Relaxed structures from a DFT study of Au on Si's site next to interstitial O in Si (Fd-3m)

They can include metastable forms and reference structures, such as a clean host or a free molecule. Learned potentials proposed many of the starting structures, and made any amorphous part.

A periodic cell (AuOSi255, charge +1), relaxed in DD-r2SCAN (8.5% exact exchange):
257
Lattice="-10.8755 10.8755 10.8755 10.8755 -10.8755 10.8755 10.8755 10.8755 -10.8755" pbc="T T T"
Si 9.511 9.521 -9.513
Si 10.871 8.159 -8.158
Si 8.156 10.884 -8.153
Si 9.515 6.796 -6.798
Si 6.798 9.52 -6.791
Si 5.435 5.442 -5.427
Si 8.161 8.16 -5.438
Si 13.586 8.157 -5.449
Si 5.433 10.864 -5.42
Si 8.15 13.597 -5.44
Si 4.072 4.091 -4.06
Si 6.808 6.794 -4.077
Si 12.233 6.795 -4.088
Si 4.069 9.502 -4.056
Si 9.522 9.522 -4.085
Si 6.797 12.231 -4.074
Si 4.068 14.94 -4.062
Si 5.444 2.721 -2.716
Si 8.183 5.433 -2.731
Si 13.587 5.432 -2.729
Si 2.707 5.454 -2.687
Si 5.459 8.153 -2.7
Si 10.882 8.161 -2.729
Si 8.166 10.878 -2.721
Si 5.433 13.577 -2.707
Si 2.717 16.309 -2.708
Si 4.079 1.373 -1.354
Si 6.878 4.024 -1.379
Si 12.237 4.062 -1.374
Si 17.648 4.079 -1.361
Si 9.534 6.795 -1.368
Si 14.937 6.795 -1.365
Si 6.824 9.509 -1.353
Si 6.798 14.948 -1.363
Si 1.355 14.951 -1.352
Si 4.074 17.67 -1.352
Si 1.353 4.148 -1.281
Si 4.22 6.668 -1.349
Si 4.069 12.212 -1.345
O 1.876 8.616 -0.459
Si -0.003 0.006 0.006
Si 5.438 0.002 -0.001
Si 2.724 2.736 0.021
Si 8.206 2.681 -0.001
Si 13.59 2.709 -0.005
Si 18.995 2.709 -0.003
Si 5.57 5.354 0.014
Si 10.886 5.431 -0.009
Si 16.288 5.434 -0.001
Si 8.188 8.154 0.002
Si 5.459 10.857 0.004
Si 2.718 13.589 0.001
Si 0.001 16.31 0.012
Si 5.44 16.308 -0.002
Si 2.715 19.032 0.003
Si 3.089 7.863 0.294
Si 1.351 12.22 1.339
Si 6.836 1.327 1.351
Si 12.24 1.347 1.359
Si 1.358 1.368 1.361
Si 17.651 1.351 1.368
Si 4.195 4.006 1.353
Si 9.541 4.067 1.355
Si 14.94 4.07 1.362
Si 6.86 6.783 1.374
Si 12.236 6.802 1.355
Si 9.534 9.525 1.362
Si 6.808 12.234 1.363
Si 4.08 14.949 1.357
Si 1.358 17.672 1.364
Au 1.381 6.641 1.515
Si 4.22 9.506 1.489
Si 16.316 -2.716 2.724
Si 2.716 0.004 2.714
Si 8.174 -0.023 2.717
Si 13.592 -0.01 2.723
Si 0.005 2.746 2.703
Si 5.504 2.666 2.74
Si 10.888 2.712 2.717
Si 16.291 2.706 2.727
Si 8.199 5.423 2.733
Si 13.588 5.44 2.717
Si -0.155 8.152 2.666
Si 10.886 8.166 2.725
Si 2.707 10.844 2.703
Si 8.183 10.888 2.724
Si 0 13.581 2.712
Si 5.435 13.584 2.715
Si -2.723 16.313 2.723
Si 2.717 16.307 2.713
Si 2.968 5.397 2.76
Si 5.57 8.143 2.802
Si 1.384 4.128 4.029
Si 1.353 9.437 4.009
Si 9.51 -4.082 4.082
Si 14.956 -4.075 4.084
Si 1.354 -1.355 4.072
Si 6.771 -1.359 4.052
Si 12.231 -1.366 4.081
Si 14.943 1.344 4.093
Si -1.356 1.38 4.071
Si 4.08 1.356 4.073
Si 9.52 1.358 4.068
Si 6.83 4.07 4.087
Si 12.236 4.079 4.078
Si 17.64 4.066 4.09
Si -1.415 6.786 4.081
Si 9.541 6.802 4.089
Si 14.94 6.795 4.087
Si 6.878 9.536 4.133
Si -1.364 12.221 4.065
Si 4.072 12.217 4.066
Si 1.359 14.945 4.068
Si 6.793 14.949 4.079
Si -4.083 14.953 4.083
Si 4.068 17.672 4.068
Si 4.195 6.804 4.15
Si 8.11 -2.724 5.401
Si 13.593 -2.72 5.443
Si 0 0.012 5.427
Si 5.427 -0.003 5.433
Si 10.866 0.001 5.426
Si 2.728 2.743 5.414
Si 8.173 2.712 5.445
Si 13.587 2.72 5.437
Si 10.888 5.44 5.445
Si 0.005 5.453 5.411
Si 2.724 8.136 5.421
Si -2.756 8.16 5.448
Si -0.01 10.831 5.399
Si 5.444 10.873 5.435
Si -2.718 13.588 5.434
Si 2.715 13.579 5.424
Si 0.005 16.308 5.426
Si 5.419 16.306 5.425
Si 10.876 -5.431 5.452
Si 5.504 5.417 5.49
Si 16.291 5.43 5.451
Si 8.206 8.157 5.476
Si 9.439 -1.335 6.733
Si 9.512 -6.784 6.811
Si 6.765 -4.075 6.78
Si 12.227 -4.057 6.812
Si 4.062 -1.357 6.787
Si 1.358 1.38 6.777
Si 6.776 1.371 6.786
Si 12.215 1.37 6.787
Si -1.356 4.086 6.777
Si 4.08 4.084 6.801
Si 9.52 4.089 6.798
Si -4.1 6.789 6.806
Si 1.358 6.796 6.789
Si 6.836 6.806 6.83
Si 12.24 6.798 6.81
Si -6.804 9.522 6.806
Si -1.366 9.502 6.787
Si 4.079 9.511 6.784
Si 9.543 9.527 6.827
Si -4.079 12.232 6.794
Si 1.361 12.202 6.766
Si 6.796 12.239 6.801
Si -1.346 14.944 6.782
Si 4.068 14.945 6.788
Si 8.113 -5.439 8.14
Si 5.409 -2.719 8.145
Si 10.771 -2.695 8.068
Si 2.713 0.016 8.141
Si 8.12 0.013 8.143
Si 13.571 0.012 8.145
Si 0 2.73 8.145
Si -2.72 5.435 8.148
Si 2.717 10.863 8.146
Si 0.005 13.571 8.135
Si 10.866 -8.117 8.201
Si 5.427 2.724 8.16
Si 10.866 2.731 8.156
Si 2.716 5.443 8.153
Si 8.174 5.44 8.18
Si -5.449 8.158 8.164
Si -0.003 8.151 8.15
Si 5.438 8.158 8.155
Si 10.89 8.158 8.177
Si -8.158 10.887 8.169
Si -2.719 10.87 8.151
Si 8.157 10.881 8.162
Si 5.424 13.59 8.152
Si 12.01 -1.23 9.387
Si 9.51 -9.506 9.531
Si 9.441 -4.034 9.481
Si 1.359 -1.348 9.505
Si 6.749 -1.34 9.496
Si -1.354 1.366 9.51
Si 4.062 1.37 9.514
Si 9.439 1.424 9.492
Si 1.354 4.085 9.511
Si 6.771 4.105 9.516
Si -1.364 6.794 9.511
Si 4.072 6.805 9.513
Si 9.527 6.801 9.534
Si -9.512 9.523 9.528
Si -4.08 9.514 9.513
Si 1.363 9.504 9.509
Si 6.795 9.519 9.518
Si -1.332 12.205 9.505
Si 4.072 12.226 9.511
Si 10.721 -5.384 10.88
Si 2.711 -2.711 10.868
Si 8.085 -2.7 10.857
Si 0.007 0.01 10.871
Si 5.409 0.012 10.876
Si 10.771 0.089 10.851
Si -2.714 2.719 10.873
Si 2.71 2.73 10.875
Si 8.11 2.756 10.88
Si -0.005 5.439 10.874
Si 5.422 5.455 10.879
Si -2.721 8.153 10.873
Si 2.715 8.153 10.876
Si 8.154 8.16 10.88
Si 0.014 10.855 10.874
Si 5.427 10.868 10.875
Si 9.46 -6.8 12.246
Si 6.762 -4.076 12.233
Si 4.062 -1.354 12.238
Si 9.441 -1.324 12.19
Si 1.358 1.369 12.237
Si 6.765 1.377 12.231
Si -1.36 4.079 12.236
Si 4.068 4.088 12.236
Si 9.51 4.075 12.239
Si -4.08 6.794 12.233
Si 1.358 6.793 12.236
Si 6.795 6.8 12.238
Si -6.804 9.519 12.227
Si -1.349 9.498 12.231
Si 4.074 9.509 12.238
Si 8.1 -5.445 13.602
Si 5.413 -2.718 13.598
Si 2.712 0.01 13.601
Si 8.113 0.017 13.596
Si 0.005 2.731 13.6
Si 5.419 2.732 13.602
Si -2.723 5.433 13.595
Si 2.717 5.444 13.601
Si 0.001 8.145 13.598
Si -5.453 8.153 13.577
Si 6.773 -1.358 14.953
Si 1.361 -1.345 14.97
Si -1.346 1.375 14.964
Si 4.068 1.369 14.963
Si 1.359 4.089 14.963
Si 2.714 -2.714 16.323
Si 0.005 0.022 16.337
Si 5.424 0.005 16.318
Si -2.718 2.723 16.32
Si 2.715 2.733 16.328
Si 1.361 1.391 17.706

A periodic cell (AuOSi255, net moment 1 μB), relaxed in DD-r2SCAN (8.5% exact exchange):
257
Lattice="-10.8755 10.8755 10.8755 10.8755 -10.8755 10.8755 10.8755 10.8755 -10.8755" pbc="T T T"
Si 12.004 9.526 -6.806
Si 9.458 12.284 -6.811
Si 8.102 8.172 -5.453
Si 10.774 10.941 -5.433
Si 8.121 13.625 -5.431
Si 11.89 7.119 -4.399
Si 9.506 4.105 -4.09
Si 6.771 6.801 -4.082
Si 9.389 9.604 -4.091
Si 6.749 12.272 -4.08
O 13.06 6.331 -3.611
Si 5.432 2.714 -2.712
Si 10.885 2.744 -2.734
Si 2.715 5.426 -2.707
Si 8.139 5.447 -2.728
Si 5.421 8.158 -2.713
Si 10.752 8.288 -2.742
Si 2.713 10.881 -2.715
Si 8.078 10.929 -2.701
Si 5.41 13.62 -2.713
Si 2.713 16.325 -2.712
Si 13.819 5.312 -2.593
Si 9.519 1.379 -1.372
Si 6.792 4.08 -1.36
Si 4.07 6.793 -1.351
Si 9.506 6.81 -1.385
Si 1.36 9.52 -1.353
Si 4.07 12.242 -1.355
Si 9.509 12.234 -1.361
Si 1.358 14.961 -1.353
Si 4.078 1.35 -1.346
Si 1.362 4.062 -1.343
Si 12.262 4.066 -1.347
Si 6.773 9.52 -1.349
Si 5.427 -0.011 0.024
Si 10.878 0.013 -0.012
Si 2.716 2.696 0.024
Si 8.153 2.722 -0.003
Si 13.611 2.706 0.013
Si 0.008 5.437 0.006
Si 5.432 5.432 0.005
Si 10.885 5.453 -0.025
Si 13.599 8.141 -0.017
Si 2.717 8.159 0.007
Si 8.151 8.158 -0.005
Si 0.006 10.883 0.008
Si 5.424 10.881 0.011
Si 10.882 10.865 -0.015
Si 2.718 13.603 0.007
Si -0.001 16.318 0.011
Si 2.717 19.031 0.011
Si -0.001 21.746 -0.001
Si 9.519 4.091 1.34
Si 9.518 9.514 1.35
Si 4.072 -1.382 1.394
Si 9.525 -1.351 1.351
Si 1.355 1.327 1.393
Si 6.798 1.356 1.363
Si 12.238 1.358 1.362
Si 17.659 1.365 1.354
Si -1.35 4.08 1.365
Si 4.078 4.066 1.369
Si 14.962 4.078 1.371
Si 1.363 6.796 1.368
Si 6.793 6.796 1.357
Si 12.236 6.799 1.352
Si -1.344 9.523 1.373
Si 4.07 9.521 1.369
Si 1.361 12.246 1.367
Si 6.795 12.238 1.361
Si 4.08 14.964 1.364
Si 1.356 17.681 1.376
Si 8.167 0.002 2.717
Si 13.589 -0.002 2.721
Si 19.007 0.008 2.712
Si -0.001 2.72 2.724
Si 5.427 2.696 2.73
Si 10.878 2.731 2.706
Si 16.309 2.719 2.729
Si -2.695 5.437 2.744
Si 2.721 5.433 2.723
Si 8.153 5.434 2.712
Si 13.595 5.443 2.716
Si 0.008 8.158 2.73
Si 5.437 8.158 2.718
Si 10.873 8.154 2.713
Si -2.716 10.882 2.721
Si 2.717 10.885 2.728
Si 8.16 10.874 2.713
Si 0.006 13.61 2.729
Si 5.441 13.603 2.723
Si 2.744 16.344 2.74
Si -0.101 19.028 2.654
Si 2.691 -0.064 2.783
Si -1.486 17.686 3.991
Si 6.817 -1.36 4.079
Si 12.234 -1.362 4.081
Si 17.634 -1.345 4.064
Si 4.073 1.326 4.102
Si 9.525 1.369 4.07
Si 14.939 1.365 4.08
Si 1.362 4.074 4.083
Si 6.795 4.069 4.075
Si 12.232 4.087 4.073
Si -1.346 6.801 4.095
Si 4.081 6.796 4.077
Si 9.511 6.795 4.073
Si -4.078 9.521 4.077
Si 1.36 9.523 4.085
Si 6.798 9.517 4.074
Si 12.236 9.51 4.072
Si -1.358 12.245 4.081
Si 4.076 12.25 4.082
Si 1.372 14.986 4.08
Au 2.74 -2.571 5.29
Si -0.124 16.337 5.307
Si 8.173 -2.72 5.439
Si 13.589 -2.723 5.443
Si 10.879 0.007 5.435
Si 16.289 0.01 5.44
Si 2.717 2.708 5.44
Si 8.174 2.73 5.434
Si 13.586 2.729 5.438
Si 0.006 5.435 5.444
Si 5.439 5.432 5.434
Si 10.878 5.447 5.435
Si -2.72 8.161 5.44
Si 2.72 8.158 5.433
Si 8.155 8.155 5.434
Si -5.438 10.877 5.437
Si -0.003 10.882 5.441
Si 5.44 10.88 5.434
Si -2.725 13.6 5.437
Si 5.477 0.001 5.456
Si 2.723 13.612 5.454
Si 6.831 -4.087 6.807
Si 12.236 -4.086 6.805
Si 4.173 -1.371 6.828
Si 9.527 -1.356 6.797
Si 14.942 -1.358 6.801
Si 1.356 1.343 6.789
Si 6.827 1.373 6.799
Si 12.233 1.366 6.799
Si -1.361 4.078 6.799
Si 4.08 4.071 6.793
Si 9.525 4.088 6.796
Si 14.937 4.097 6.798
Si -4.079 6.802 6.8
Si 1.363 6.798 6.793
Si 6.796 6.795 6.793
Si 12.238 6.802 6.797
Si -6.794 9.517 6.799
Si -1.364 9.522 6.8
Si 4.075 9.52 6.786
Si 9.529 9.5 6.794
Si -4.082 12.238 6.799
Si 1.361 12.242 6.795
Si 6.84 12.2 6.793
Si 4.183 14.872 6.812
Si 2.744 -0.02 8.126
Si 2.713 5.431 8.146
Si 0.003 8.16 8.147
Si 5.425 8.154 8.139
Si 8.181 -5.446 8.165
Si 5.493 -2.732 8.186
Si 10.882 -2.716 8.16
Si 8.172 0.002 8.161
Si -0.001 2.709 8.152
Si 5.443 2.714 8.151
Si 10.878 2.727 8.16
Si -2.718 5.44 8.157
Si 8.157 5.438 8.155
Si -5.437 8.161 8.163
Si 10.881 8.15 8.16
Si -8.154 10.872 8.162
Si -2.723 10.883 8.161
Si 2.72 10.879 8.151
Si 8.18 10.851 8.158
Si 5.508 13.534 8.177
Si 6.827 -6.808 9.527
Si 9.531 -4.078 9.523
Si 1.372 -1.361 9.485
Si 6.832 -1.359 9.535
Si 4.08 1.355 9.506
Si 9.524 1.364 9.519
Si -4.08 4.083 9.517
Si 1.358 4.072 9.509
Si 6.795 4.078 9.512
Si -6.796 6.801 9.524
Si -1.351 6.799 9.507
Si 4.061 6.797 9.498
Si 9.515 6.796 9.517
Si -9.513 9.511 9.521
Si -4.081 9.52 9.526
Si 1.357 9.521 9.508
Si 6.779 9.513 9.494
Si 4.087 12.223 9.517
Si 4.183 -4.093 9.598
Si 5.41 5.432 10.85
Si 8.121 8.15 10.845
Si 8.174 -8.166 10.885
Si 5.508 -5.457 10.937
Si 8.184 -2.717 10.894
Si 5.441 -0.003 10.867
Si -2.72 2.721 10.877
Si 2.718 2.713 10.867
Si 8.156 2.718 10.874
Si -5.432 5.444 10.88
Si 0.002 5.435 10.868
Si -2.702 8.16 10.864
Si 2.71 8.157 10.865
Si 5.434 10.866 10.875
Si 4.076 -1.363 12.22
Si 1.361 1.352 12.224
Si 6.795 1.358 12.232
Si -1.351 4.076 12.231
Si 4.07 4.074 12.228
Si 9.509 4.08 12.236
Si -4.048 6.796 12.222
Si 1.358 6.796 12.228
Si 6.749 6.799 12.198
Si 4.064 9.515 12.229
Si 9.458 9.531 12.186
Si 6.841 -4.073 12.27
Si 8.078 5.421 13.541
Si 5.44 -2.715 13.59
Si 2.717 -0.009 13.585
Si 0.006 2.711 13.587
Si 5.424 2.708 13.589
Si -2.703 5.434 13.593
Si 2.713 5.434 13.589
Si -5.398 8.139 13.593
Si 0.004 8.16 13.588
Si 5.414 8.155 13.585
Si 4.075 -4.067 14.95
Si -1.344 1.346 14.948
Si 4.07 1.35 14.95
Si 6.779 -6.775 14.958
Si -4.044 4.06 14.954
Si 1.36 4.072 14.951
Si 6.773 4.068 14.951
Si -6.703 6.767 14.966
Si -1.349 6.798 14.951
Si 4.067 6.794 14.953
Si 5.425 -5.42 16.316
Si 2.72 -2.713 16.313
Si 0.008 -0.01 16.312
Si -2.691 2.701 16.312
Si 2.717 2.712 16.312
Si -5.382 5.408 16.327
Si 0.007 5.435 16.311
Si 5.421 5.432 16.313
Si 1.363 1.352 17.674
Si -1.345 4.072 17.673
Si 4.07 4.07 17.678
Si 0.008 2.713 19.033
Si -1.35 1.355 20.39

A periodic cell (AuOSi255, charge -1), relaxed in DD-r2SCAN (8.5% exact exchange):
257
Lattice="-10.8755 10.8755 10.8755 10.8755 -10.8755 10.8755 10.8755 10.8755 -10.8755" pbc="T T T"
Si 8.19 8.161 -5.481
Si 16.308 5.44 -5.438
Si 10.88 5.457 -5.424
Si 9.525 4.078 -4.078
Si 14.954 4.1 -4.053
Si 6.852 6.782 -4.144
Si 12.236 6.813 -4.067
Si 9.51 9.52 -4.08
Si 6.793 12.239 -4.085
Si 5.51 8.153 -2.827
Si 10.876 2.723 -2.707
Si 8.167 5.437 -2.73
Si 13.592 5.455 -2.702
Si 10.87 8.166 -2.717
Si 2.784 10.908 -2.745
Si 8.14 10.874 -2.718
Si 5.465 13.628 -2.719
Si 4.199 6.676 -1.588
Si 4.074 1.363 -1.36
Si 9.52 1.355 -1.353
Si 14.944 1.353 -1.353
Si 1.37 4.099 -1.363
Si 6.812 4.062 -1.378
Si 12.233 4.086 -1.351
Si 17.651 4.06 -1.362
Si 9.511 6.801 -1.36
Si 6.775 9.505 -1.363
Si 9.507 12.228 -1.359
Si 4.098 12.268 -1.401
Si 1.363 14.939 -1.358
Si 4.067 17.667 -1.355
O 3.197 7.681 -0.804
Si 0.006 0.006 -0.003
Si 5.431 0.006 0.004
Si 10.879 -0.004 0.004
Si 16.315 0 0.002
Si 2.715 2.728 -0.005
Si 8.16 2.715 -0.002
Si 13.592 2.722 0.004
Si 5.45 5.424 -0.036
Si 10.869 5.444 0.004
Si 8.146 8.16 -0.005
Si 5.405 10.888 -0.016
Si 10.868 10.869 -0.003
Si 2.723 13.579 0
Si 8.149 13.592 -0.002
Si 0.004 16.306 -0.007
Si 5.435 16.311 0.001
Si 2.712 19.033 -0.006
Si 0.036 10.84 0.194
Si 2.358 8.514 0.299
Si 4.062 4.107 1.345
Si 6.768 6.813 1.345
Si -1.349 20.393 1.349
Si 9.511 -1.356 1.363
Si 14.953 -1.358 1.36
Si 1.363 1.366 1.36
Si 6.789 1.371 1.362
Si 12.231 1.364 1.363
Si 17.678 1.364 1.354
Si -1.352 4.09 1.352
Si 9.504 4.086 1.362
Si 14.954 4.085 1.358
Si 12.232 6.809 1.353
Si -1.412 9.515 1.438
Si 9.508 9.512 1.36
Si 6.784 12.226 1.351
Si 1.36 12.288 1.439
Si 4.074 14.947 1.358
Si -1.355 14.951 1.356
Si 1.363 17.669 1.351
Si 1.227 6.839 1.458
Si 4.034 9.648 1.458
Si 10.873 -2.717 2.719
Si 2.72 0.006 2.722
Si 8.152 0.008 2.721
Si 13.592 0.001 2.719
Si 19.046 0.004 2.702
Si 0.001 2.727 2.715
Si 5.423 2.741 2.714
Si 10.866 2.723 2.721
Si 16.314 2.721 2.712
Si -2.72 5.439 2.723
Si 13.59 5.45 2.708
Si 2.696 5.474 2.711
Si 8.134 5.451 2.714
Si 5.4 8.178 2.71
Si 10.868 8.154 2.722
Si 8.147 10.873 2.715
Si 5.436 13.595 2.723
Si 2.72 16.314 2.718
Si 0.015 19.035 2.704
Si -0.091 8.168 2.835
Si -2.761 10.883 2.763
Si 2.706 10.966 2.835
Si -0.008 13.637 2.764
Si 4.075 -4.076 4.076
Si 14.948 -4.074 4.078
Si 1.36 -1.356 4.079
Si 6.783 -1.36 4.061
Si 12.235 -1.361 4.079
Si 17.691 -1.353 4.052
Si 9.525 1.35 4.089
Si -1.356 1.365 4.074
Si 4.083 1.367 4.081
Si 14.959 1.364 4.068
Si 1.36 4.089 4.075
Si 6.795 4.08 4.082
Si 12.235 4.093 4.061
Si 17.671 4.078 4.078
Si 4.066 6.809 4.081
Si 9.508 6.792 4.081
Si -4.106 9.512 4.106
Si 1.343 9.532 4.121
Si 6.785 9.514 4.074
Si 12.23 9.514 4.079
Si -1.366 12.241 4.092
Si 9.509 12.231 4.073
Si 1.363 14.981 4.107
Si -1.337 17.671 4.054
Si -1.412 6.782 4.151
Si 4.093 12.287 4.151
Si 2.721 -2.713 5.439
Si 8.14 -2.719 5.411
Si 13.591 -2.717 5.444
Si -0.002 0.004 5.438
Si 5.448 0.004 5.44
Si 16.332 -0.001 5.408
Si -2.718 2.719 5.438
Si 2.718 2.725 5.437
Si 8.161 2.713 5.44
Si 13.594 2.736 5.41
Si 5.433 5.442 5.435
Si 10.87 5.427 5.44
Si 8.149 8.156 5.436
Si 13.588 8.154 5.439
Si 10.87 10.877 5.437
Si -2.723 13.597 5.445
Si 8.156 13.592 5.438
Si 10.885 -0.011 5.455
Si -0.002 5.429 5.456
Si -2.755 8.16 5.481
Si 2.713 8.161 5.454
Si -0.015 10.889 5.468
Si 5.445 10.876 5.456
Si 2.714 13.63 5.481
Si 6.796 -4.08 6.789
Si 12.21 -4.1 6.764
Si 4.084 -1.355 6.796
Si 9.52 -1.412 6.777
Si 14.973 -1.335 6.765
Si 6.824 1.344 6.812
Si 1.359 1.364 6.795
Si 12.286 1.356 6.776
Si -1.361 4.072 6.808
Si 4.085 4.075 6.8
Si 9.531 4.051 6.811
Si 14.955 4.079 6.789
Si -4.101 6.796 6.823
Si 1.36 6.793 6.809
Si 6.8 6.79 6.799
Si 12.23 6.791 6.796
Si -1.368 9.516 6.817
Si 4.081 9.514 6.809
Si 9.511 9.516 6.795
Si -4.079 12.225 6.798
Si 1.359 12.242 6.817
Si 6.802 12.235 6.808
Si 13.596 -5.511 8.049
Si 10.844 -2.787 8.131
Si -5.438 13.583 8.145
Si 10.876 -8.141 8.158
Si 8.123 -5.466 8.156
Si 5.445 -2.717 8.154
Si 2.721 0.004 8.152
Si 8.199 -0.033 8.159
Si -0.004 2.712 8.164
Si 5.452 2.709 8.154
Si 10.907 2.676 8.159
Si 2.724 5.431 8.162
Si 8.165 5.423 8.154
Si 13.591 5.43 8.154
Si -2.707 5.452 8.163
Si -5.455 8.158 8.173
Si 0.004 8.158 8.165
Si 5.444 8.151 8.162
Si 10.871 8.154 8.152
Si -2.724 10.874 8.169
Si 2.716 10.871 8.165
Si 8.163 10.878 8.164
Si 5.422 13.582 8.163
Au 12.097 -1.222 9.424
Si 9.522 -9.508 9.516
Si 4.084 -4.068 9.521
Si 9.482 -4.1 9.474
Si 1.358 -1.353 9.511
Si 6.811 -1.364 9.517
Si 9.599 1.276 9.543
Si 4.083 1.358 9.514
Si 6.825 4.05 9.519
Si -4.061 4.099 9.514
Si 1.358 4.074 9.518
Si -1.354 6.806 9.523
Si 4.09 6.784 9.52
Si 9.516 6.791 9.514
Si -4.087 9.517 9.525
Si 1.365 9.51 9.523
Si 6.801 9.516 9.518
Si 12.228 9.517 9.511
Si 8.158 -8.15 10.873
Si 5.439 -5.435 10.876
Si 10.862 -5.407 10.86
Si 2.717 -2.712 10.869
Si 8.172 -2.723 10.875
Si 5.444 -0.005 10.869
Si 2.72 2.714 10.874
Si 8.201 2.674 10.87
Si -0.001 5.435 10.877
Si 5.456 5.418 10.874
Si 2.727 8.147 10.878
Si -2.723 8.159 10.88
Si 8.161 8.154 10.874
Si 6.803 -4.074 12.233
Si 4.082 -1.364 12.227
Si 1.357 1.348 12.224
Si 6.8 1.354 12.232
Si -1.365 4.072 12.229
Si 4.078 4.077 12.232
Si -4.086 6.796 12.233
Si 1.357 6.796 12.236
Si 6.798 6.797 12.232
Si -6.809 9.518 12.229
Si 5.436 -2.721 13.594
Si 2.716 -0.016 13.58
Si -0.005 2.704 13.577
Si 5.438 2.713 13.582
Si -2.722 5.436 13.587
Si 2.718 5.436 13.591
Si 8.161 5.436 13.582
Si -5.45 8.16 13.584
Si 5.439 8.156 13.591
Si 4.079 1.336 14.93
Si 1.353 4.058 14.928
Si 6.803 4.071 14.938
Si -1.365 6.791 14.943
Si 4.075 -4.076 14.951
Si -4.079 4.079 14.953
Si 5.434 -5.434 16.313
Si 5.418 -0.005 16.327
Si 2.714 2.685 16.27
Si 0 5.417 16.283
Si 5.445 5.429 16.286
Si 4.092 4.022 17.607
Si 4.062 -1.361 17.684
Si 1.355 1.365 17.67
Si -1.364 4.082 17.666
Si 2.709 0.004 19.034
